Calculated properties

We ran harmonic transition-state theory on rev-vdW-DF2 on Mo(111): BH2OC(CH3)(CHC(CH3)(O))* -> BHOC(CH3)(CHC(CH3)(O))* + H* (remark: this method missed its lab check on barriers) and found that its decadic logarithm of the forward rate coefficient in s⁻¹ at 200 °C is 13.0, its decadic logarithm of the forward rate coefficient in s⁻¹ at 300 °C is 13.1, its decadic logarithm of the forward rate coefficient in s⁻¹ at 400 °C is 13.1, its common logarithm of the rate constant of the back reaction in s⁻¹ per site, at 300 °C and unit coverages is 8.6 and its log10 of the fraction of gas-phase collisions with the surface that lead to reaction at 300 °C is 0.0.
We ran LAK ΔSCF on r2SCAN geometries on a Ga atom (neighbours O at 1.82, 1.82, 1.85 and 1.90 Å; nearest metal Zn at 3.25 Å; 3.27 Å from the defect) at interstitial H (charge +1; as a hydroxyl; nearest metals Ga at 2.5 Å, Ga at 2.7 Å, In at 2.8 Å, Ga at 3.3 Å and Ga at 3.9 Å) in a-InGaZnO4 (low density, 4.75 g/cc) (remark: not checked against measurements; a learned potential made the glass; includes a lasting rearrangement of the glass; without the cell's charged background, about 0.2 eV higher per unit of positive charge) and found that its Ga 2p core-level shift (CLS) from the mean Ga binding energy in the pristine film is -0.34 eV.
We ran HSE06 on a B dopant on a Mo site in rhombohedral molybdenum disulphide (remark: not checked against measurements) and found that its 300 K emission peak width (FWHM) for capture of a CBM electron by the 0 charge state is 0.17 eV.
When isolated Ti atom on free-standing monolayer 1H-MoS2 containing a tilt grain boundary of misorientation angle 21.8° made of 5- and 7-membered rings with Mo-Mo homoelemental bonds (at the first-order saddle point of the penetration path) is calculated with r2SCAN+rVV10, the out-of-plane distance from the centre plane of the sheet is 0.64 Å, the net Bader charge of Ti is 1.37 e, the Hirshfeld-partitioned spin magnetization on Ti is 0.46 μ_B, the total magnetic moment is 2 μ_B, the shortest Ti–S distance d_min is 2.35 Å and the shortest Ti–Mo distance d_min is 2.52 Å.
We ran r²SCAN on a Zn atom (bonded to 4 O at 1.96 to 2.04 Å) in amorphous In-Zn oxide (In:Zn = 1:3) (defect-free, quenched sample 3) (remark: such values missed their lab check; a learned potential made the glass) and found that its ⁶⁷Zn quadrupolar coupling constant C_Q is 16.6 MHz and its quadrupole asymmetry parameter η is 0.24.
We ran r²SCAN on polar orthorhombic (Pca21) Hf0.5Zr0.5O2 with Ge on 6.25% of the cation sites ((111) film at +1% biaxial strain, one quasi-random Hf15Zr15Ge2O64 cell, lowest unconstrained path found for polarization reversal in 32 formula units) (remark: not checked against measurements; the saddle is unconfirmed) and found that its energy barrier to polarisation reversal, ΔEb is 12.3 meV per formula unit.
We ran ωB97M-V without VV10//ωB97X-D3(BJ) on gaseous Ga(CF3)2 (name: bis(trifluoromethyl)gallium) and found that its μ is 2.53 D.
When a Zn atom (neighbours O at 1.85, 1.91 and 2.02 Å; H at 1.76 Å; nearest metal Zn at 2.85 Å; 1.76 Å from the defect) at interstitial H (charge 0; as H on metal; nearest metals Zn at 1.8 Å, Zn at 1.8 Å, Ga at 2.4 Å, Ga at 2.7 Å and Zn at 3.0 Å) in amorphous In-Ga-Zn oxide (In:Ga:Zn = 1:3:6) is calculated with HSE06 on r2SCAN geometries (remark: a learned potential made the glass; the structure isn't a minimum in HSE06; the isotropic part lacks core polarization; this form is never the stable one in HSE06), the A_iso(⁶⁷Zn) is -52.1 MHz, the zinc-67 principal hyperfine parameter A of smallest magnitude is -34.7 MHz, the ⁶⁷Zn hyperfine principal value (intermediate in magnitude) is -55.3 MHz and the principal ⁶⁷Zn HFCC (largest in magnitude) is -66.4 MHz.
When one Kr atom on free-standing graphene with a ten-atom hole (two fused rings) whose 8 rim atoms each carry one H is calculated with RPBE-D3(0) on r2SCAN+rVV10 geometries (remark: r2SCAN+rVV10 missed its lab check on the few such cases measured; partly strain, at r2SCAN+rVV10's lattice constant), the transition-state energy ETS for crossing the membrane, relative to the free gas is 0.11 eV and the ΔE‡ for passage through the sheet from the physisorption well is 0.25 eV.
We ran PBEsol ΔSCF on r2SCAN+rVV10 geometries on a C atom (in C2H5; bonded to 2 H and C, and to Ir of the surface; one of 2 alike) of the adsorbed product of the step ZnEt* → Zn* + Et* (earlier: ZnEt2 dissociates at its bond to Et) on clean Ir(111) (adsorption density 0.98 nm⁻²) (remark: not checked against measurements; the product may have lower forms) and found that its C 1s binding energy plus adsorbate-free surface work function, minus the 1s binding energy of C bonded to 3 H and C in gaseous diethylzinc is -1.67 eV.
When polar orthorhombic (Pca21) HfO2 with La on 12.5% of the cation sites and compensating vacancies on 3.12% of the O sites ((111) film at 0% biaxial strain, one quasi-random Hf28La4O62 cell) is calculated with r2SCAN+rVV10, the volumetric mass density is 9.841 g/cm3 and the effective polar optical phonon frequency is 278 cm⁻¹.
When ZnO (space group P6_3mc) doped with 8.8×10²⁰ cm⁻³ of Ge replacing 2.08% of the Zn atoms (neutral dopants in a periodic supercell, undoped r2SCAN lattice parameters, without SOC) is calculated with r²SCAN (remark: the same calculation in HSE06 missed its lab check; the Fermi level is uncertain), the Fermi level with the valence band maximum set to zero is 2.573 eV and the shift of the absorption edge to higher energy is 1.518 eV.
We ran optB88-vdW//rev-vdW-DF2 on the reaction 1/2 [RhCl(PF3)2]2(g) → Rh(s) + 2 PF3(g) + 1/2 Cl2(g) (remark: this method missed its lab check, putting depositions too far uphill) and found that its ΔE_rxn (electronic) is 1.97 eV, its Gibbs free energy of reaction at 200 °C and 1 bar partial pressure of each gas is 0.31 eV, its Gibbs free energy of reaction at 300 °C and 1 bar partial pressure of each gas is 0.00 eV and its Gibbs free energy of reaction at 400 °C and 1 bar partial pressure of each gas is -0.30 eV.
When the gas-phase dissociation Hf(NMe2)2 → Hf(NMe2) + NMe2 is calculated with CCSD(T)//ωB97X-D3(BJ) (remark: not checked against measurements), the BDE(0 K) is 4.06 eV.
We ran PBE0-D3(BJ)//ωB97X-D3(BJ) on the gas-phase dissociative electron attachment e⁻ + TiCp2Me2 → TiCpMe2⁻ + Cp (remark: not checked against measurements) and found that its thermochemical threshold Eth(0 K) is 2.49 eV.
When wurtzite Al0.75Sc0.25N in which Zn replaces 12.5% of the cations and 4.17% of the N sites are left vacant for charge compensation (zero stress, one Al30Sc12Zn6N46 special quasirandom structure (SQS)) is calculated with r2SCAN+rVV10 (remark: not checked against measurements), the lattice constant a is 3.257 Å and the c lattice parameter is 4.998 Å.
We ran rev-vdW-DF2 on Ti(CH3)F3* decomposition to TiF3* + CH3* on an Al-terminated γ-TiAl(110) slab and found that its TS Ti···C distance (bond cleavage) is 3.64 Å, its transition-state imaginary-mode wavenumber with immobile slab atoms, sign dropped is 49 cm⁻¹, its net adsorbate charge at the transition state from Bader analysis is -2.25 e and its ΔZPE‡ (forward) is -0.05 eV.
We ran rev-vdW-DF2 on r2SCAN+rVV10 geometries on one Kr atom in vitreous ZrO2 (in the ring of 5 Zr and 5 O forming one cell's limiting constriction, whose centre lies 1.79 Å from the nearest atom of the undistorted network, shortest contact 2.52 Å for Kr···O) (remark: not checked against measurements; a learned potential made the glass; bonds of the glass change; a lower path may be missing) and found that its activation energy of permeability (peak of the lowest-barrier path across the glass, gas-phase reference) is 5.52 eV and its migration barrier from the lowest-energy site to the highest saddle point on the most favorable path through the glass is 3.68 eV.
When a S dopant on an O site in magnesia (spin-polarized, total moment 0 μB at charge state +4 and 1 μB at charge state +3) is calculated with r²SCAN (remark: one charge is never the lowest (negative U); the spin is unsure; an unsure charge correction; one charge would lose its carrier to a band; from an extrapolated curve; such values missed their lab check), the Franck–Condon energy EFC in final charge state +4, from the ground-state geometry of initial charge state +3 is 3.19 eV.
We ran optB88-vdW on rev-vdW-DF2 geometries on an ordered monolayer of the carboxylic acid C13H10O2 (R-COOH → RCOO* + ½ H2, R = biphenyl-4-yl) on pristine TiN(100) (remark: this kind of calculation missed its lab check) and found that its molecular areal density of lowest energy per molecule (candidates 3.2, 3.74 and 4.48) is 4.48 molecules/nm².
We ran HSE06 ΔSCF on r2SCAN+rVV10 geometries on a C atom (in C2F3O2; bonded to 3 F and C) of reacted CF3COOH (split into C2F3O2 (on Hf) and H (on O)) on amorphous HfO2 surface with OH at an areal density of 6.7 nm⁻² (adsorption density 0.84 nm⁻²) (remark: its lab check passed, but had no case like this; one small patch, and a learned potential made the glass; other products may be lower) and found that its BE(C 1s) relative to E_vac of the surface prior to adsorption (single-line experimental calibration) is 297.65 eV.
We ran HSE06 on C in an interstitial position in YAl3N4 [Cm, monoclinic] (atomically ordered alloy) (remark: a lower state may be missing; a charge may not be stable; the host's gap may be too narrow; this method missed its lab check) and found that its trap level Et − Ev (+/0) is 2.53 eV, its trap depth Ec − Et (+/0) is 1.21 eV, its trap level Et − Ev (0/-) is 2.57 eV and its trap depth Ec − Et (0/-) is 1.17 eV.
We ran r2SCAN with semicore states on an O atom (bonded to 3 In and 1 Zn at 2.00 to 2.45 Å) in amorphous InGaZnO_x (In/Ga/Zn molar ratio 3/1/1) (non-defective cell, melt-quench realization 1) (remark: such values missed their lab check; a learned potential made the glass) and found that its nuclear quadrupole coupling constant C_Q of ¹⁷O is 2.38 MHz.
When the gas-phase reaction SiH4 + NH3 → SiH3(NH2) + H2 is calculated with transition-state theory on ωB97M(2)//PBE0-D3(BJ) (remark: not checked against measurements; the barrier from the reactants' complex may be much higher), the log10(k_obs/s⁻¹) under pseudo-first-order conditions, 100 Pa co-reactant, 200 °C is -16.3, the log10(k_obs/s⁻¹) under pseudo-first-order conditions, 100 Pa co-reactant, 300 °C is -12.8 and the log10(k_obs/s⁻¹) under pseudo-first-order conditions, 100 Pa co-reactant, 400 °C is -10.3.